First-principles data

compound	symmetry	system	functional	result
orthorhombic Pt₃Al₃Nb₂	Pmmn	2 + 2 superlattice	DFT (r2SCAN)	average distance d_avg from Pt to the 12 nearest atoms 2.813 Å
monoclinic PtNiNb₂	P2/m	4 + 4 superlattice	DFT (r2SCAN)	average distance d_avg from Pt to the 12 nearest atoms 2.814 Å; average distance d_avg from Ni to the 12 nearest atoms 2.734 Å
monoclinic Cu₂PtAg	P2/c	4 + 4 superlattice	DFT (r2SCAN)	average distance d_avg from Pt to the 12 nearest atoms 2.700 Å; average distance d_avg from Ag to the 12 nearest atoms 2.725 Å
orthorhombic PtNiCoFe	Pmm2	1 + 1 superlattice	DFT-PBEsol	average distance d_avg from Pt to the 12 nearest atoms 2.563 Å